compound	case	method	remark	gas-phase electronic energy component of the Gibbs free energy of activation at 25 °C [kJ/mol]	continuum solvation term of the activation Gibbs energy ΔG‡ at 25 °C [kJ/mol]	ZPE correction to the activation free energy at 25 °C [kJ/mol]	thermal enthalpy part of the Gibbs energy barrier at 25 °C [kJ/mol]	entropy term (-TΔS) of the free energy barrier at 25 °C [kJ/mol]
HCl-induced indium–oxygen bond cleavage in [In(OH)$_3$–OSi(OH)$_3$]⁻ (a molecular model of indium silicate) in aqueous medium	with 3 extra waters treated explicitly, 1 mol L⁻¹ preassembled etchant, metal first coordinates the incoming group	ωB97M-V/SMD//B3LYP-D4	this method missed its lab check; the metal has fewer neighbors than in many solids, so may react far more easily than its film; the metal may hold too few waters; ωB97M-V's barriers on metals are below measured ones; forms with a further bridge, which can be much lower, were left out	36.3	8.5	-10.6	-3.0	4.8
the aqueous cleavage of the Ga-As bond of Ga(OH)2(H2O)-AsH2 (a cluster model of GaAs) by OH⁻	6 further explicit waters, etchant at 1 mol/L, hydrolysis	ωB97M-V/SMD//B3LYP-D4	this method missed its lab check; rough, as its top isn't a saddle; the metal has fewer neighbors than in many solids, so may react far more easily than its film; the metal may hold too few waters; ωB97M-V's barriers on metals are below measured ones	80.7	10.8	-10.2	0.7	-5.1
the aqueous cleavage of the Si-Si bond of Si(AsH2)(SiH3)(OH)-SiH3 (a cluster model of silicon with arsenic) by HF2⁻	3 further explicit waters, etchant at 1 mol/L, associative path	ωB97M-V/SMD//B3LYP-D4	this method missed its lab check	-89.2	96.1	7.6	-1.5	58.6
aqueous-phase scission of the Si-C linkage by HF$_2$⁻ in the SiF$_3$-CH$_3$ cluster representing an organosilicate low-κ dielectric	1 further explicit water, etchant at 1 mol/L, associative path	ωB97M-V/SMD//B3LYP-D4	this method missed its lab check; B3LYP-D4 and ωB97M-V disagree, so the saddle may be misplaced; with so few waters the separated reactants lie too high, so the etchant seems too reactive	89.2	-30.3	6.0	-3.2	58.9
HF$_2$⁻-induced splitting of the Ti–N bond in the oxidized titanium nitride surface model Ti(OH)$_3$-NH$_2$ under aqueous conditions	explicit solvation by 3 further H2O, 1 mol dm⁻³ etchant, mechanism in which the metal first coordinates the new ligand	ωB97M-V/SMD//B3LYP-D4	this method missed its lab check; the metal has fewer neighbors than in many solids, so may react far more easily than its film; the metal may hold too few waters; ωB97M-V's barriers on metals are below measured ones	33.7	2.4	-7.7	1.1	-3.5
Ge–Ge bond oxidation in Ge(GeH$_3$)(OH)$_2$-GeH$_3$ (a germanium cluster model) by Cl$_2$ in aqueous solution	one-step oxidation pathway at c$_{etchant}$ = 1 M, model with 3 additional explicit H₂O	ωB97M-V/SMD//B3LYP-D4	this method missed its lab check; ωB97M-V's barriers for Ge and SiGe are far above those from measured etch rates	-1.3	20.1	8.6	-1.8	60.4
aqueous cleavage of the Si-O bond of Si(CH3)3-OSi(OH)3 (a cluster model of a silylated oxide or low-k film) by acetic acid	associative attack at 1 molar etchant, with 3 more water molecules included explicitly	ωB97M-V/SMD//B3LYP-D4	this method missed its lab check	102.5	-56.1	11.9	-4.0	63.1
aqueous-phase Si-Si bond-breaking reaction of HF$_2$⁻ with the Si(OH)-Si dimer of a nine-atom Si(100) cage saturated with hydrogen (a cluster model of silicon)	associative attack at 1 molar etchant, with 3 more water molecules included explicitly	ωB97M-V/SMD//B3LYP-D4	this method missed its lab check	-112.7	97.6	6.6	-1.7	59.9
the aqueous oxidation of the Ga-As bond of Ga(OH)2(H2O)-AsH2 (a cluster model of GaAs) by H2O2	no further explicit waters, etchant at 1 mol/L, multistep oxidation	ωB97M-V/SMD//B3LYP-D4	this method missed its lab check; B3LYP-D4 and ωB97M-V disagree, so the saddle may be misplaced; probably too high, as this functional overestimates saddles with a long O-O bond; the metal has fewer neighbors than in many solids, so may react far more easily than its film; the metal may hold too few waters; ωB97M-V's barriers on metals are below measured ones	24.6	51.2	3.6	-3.6	49.9
the aqueous cleavage of the Si-Si bond of Si(SiH3)2F-SiH3 (a cluster model of silicon) by HF2⁻	3 further explicit waters, etchant at 1 mol/L, associative path	ωB97M-V/SMD//B3LYP-D4	this method missed its lab check; B3LYP-D4 and ωB97M-V disagree, so the saddle may be misplaced	-43.8	57.4	2.5	-1.1	57.9
cleavage of the Si–Ge bond by aqueous F⁻ in the SiH(GeH$_3$)$_2$-GeH$_3$ cluster model of SiGe	associative attack at 1 molar etchant, with 3 more water molecules included explicitly	ωB97M-V/SMD//B3LYP-D4	this method missed its lab check; ωB97M-V's barriers for Ge and SiGe are far above those from measured etch rates	-30.2	73.6	-6.7	-0.2	56.6
HF$_2$⁻-induced splitting of the Si–N bond of the water-solvated silicon nitride cluster Si(NHSiH$_3$)$_2$(OH)-NHSiH$_3$	associative attack at 1 molar etchant, with 3 more water molecules included explicitly	ωB97M-V/SMD//B3LYP-D4	this method missed its lab check; ωB97M-V's Si-N barriers are far below those from measured etch rates	-105.5	85.9	14.6	-2.9	61.7
aqueous cleavage of the Si-O bond of Si(CH3)2(CH2OC(O)(C(CH3)(=CH2)))-OCH3 by OH⁻	associative attack at 1 molar etchant, with 3 more water molecules included explicitly	ωB97M-V/SMD//B3LYP-D4	this method missed its lab check	-62.6	45.9	9.8	-2.3	60.6
Si-C cleavage by OH⁻(aq) in SiF$_3$-CH$_2$SiH$_3$ (cluster model for SiC or SiCO)	associative attack at 1 molar etchant, with 3 more water molecules included explicitly	ωB97M-V/SMD//B3LYP-D4	this method missed its lab check	151.0	-8.6	-10.3	-4.0	9.6
Ta-O hydrolysis step in acidic wet etching of Ta$_2$O$_5$ (modeled by the TaO(OH)$_2$-OTaO(OH)$_2$ cluster) with aqueous H$_3$O⁺	3 additional explicit water molecules, 1 M etchant, hydrolysis	ωB97M-V/SMD//B3LYP-D4	this method missed its lab check; the metal has fewer neighbors than in many solids, so may react far more easily than its film; the metal may hold too few waters; ωB97M-V's barriers on metals are below measured ones; forms with a further bridge, which can be much lower, were left out	120.4	-43.1	-1.3	-2.8	4.6
bond-breaking attack of HF with H$_3$O⁺ on the Si–Si bond of the Si model cluster SiH$_2$(SiH$_3$)-SiH$_3$ in water	direct mechanism with no adduct intermediate, 3 additional explicit waters, preformed etchant complex at 1 mol/L	ωB97M-V/SMD//B3LYP-D4	this method missed its lab check	169.0	-91.4	7.8	0.3	51.5
cleavage of the Si–Ge bond by aqueous F⁻ in the SiH(OH)$_2$-GeH$_3$ cluster model of SiGe	associative attack at 1 molar etchant, with 3 more water molecules included explicitly	ωB97M-V/SMD//B3LYP-D4	this method missed its lab check; ωB97M-V's barriers for Ge and SiGe are far above those from measured etch rates	-114.5	79.7	13.9	-4.8	65.0
the aqueous cleavage of the Si-O bond of Si(CH(CH3)2)(OH)2-OSiH3 (a cluster model of a low-k film or a silane's monolayer) by OH⁻	3 further explicit waters, etchant at 1 mol/L, associative path	ωB97M-V/SMD//B3LYP-D4	this method missed its lab check	52.1	3.0	-2.0	-2.9	6.8
SiH(SiH$_3$)$_2$–Br + HF reaction in water (Si–Br cleavage, cluster model of Si following a halogen etch)	3 extra explicit H2O, [etchant] = 1 M, direct route, no adduct	ωB97M-V/SMD//B3LYP-D4	this method missed its lab check; rough, as its top isn't a saddle	-17.5	-4.8	6.2	3.7	42.0
aqueous cleavage of the Si-N bond of Si(OH)3-NHSiH3 (a cluster model of silicon nitride) by H2O2 (keeping its O-O bond)	associative attack at 1 molar etchant, with 3 more water molecules included explicitly	ωB97M-V/SMD//B3LYP-D4	this method missed its lab check; ωB97M-V's Si-N barriers are far below those from measured etch rates	-36.0	51.1	14.7	-6.6	67.3
aqueous oxidation of the Ge-Ge bond of GeH(GeH3)(SiH3)-GeH3 (a cluster model of SiGe) by HO2⁻	one-step oxidation pathway at c$_{etchant}$ = 1 M, model with 3 additional explicit H₂O	ωB97M-V/SMD//B3LYP-D4	this method missed its lab check; probably too high, as this functional overestimates saddles with a long O-O bond; ωB97M-V's barriers for Ge and SiGe are far above those from measured etch rates	-5.0	70.7	3.2	1.2	52.3
Si-C bond breaking by HF in the water-solvated SiF$_3$-CH$_3$ cluster model of a low-permittivity organosilicate	associative attack at 1 molar etchant, with 2 more water molecules included explicitly	ωB97M-V/SMD//B3LYP-D4	this method missed its lab check	96.4	-4.9	0.6	-1.6	52.2
breaking of the Si–N bond of Si(NH$_2$)$_2$-NH by a water molecule with the aid of H$_3$PO$_4$ in aqueous medium (silicon nitride modeled as the ring cluster Si(NH$_2$)$_2$NH(SiH$_2$NH))	associative attack at 1 molar etchant, with 3 more water molecules included explicitly	ωB97M-V/SMD//B3LYP-D4	this method missed its lab check; probably overstates the barrier, as another protonated group would leave first; another path, with a much lower barrier, may be taken instead; ωB97M-V's Si-N barriers are far below those from measured etch rates	135.8	-44.6	-5.2	-0.2	-0.2
the aqueous cleavage of the Si-Si bond of SiH(SiH3)2-SiH3 (a cluster model of silicon) by NH2O⁻	3 further explicit waters, etchant at 1 mol/L, associative path	ωB97M-V/SMD//B3LYP-D4	this method missed its lab check	-52.7	69.7	-4.4	1.2	51.4